DFT results

HSEsol predicts that HfSnS<sub>2</sub>Se<sub>2</sub> [C2] has a calculated minimum direct band gap of 1.961 eV.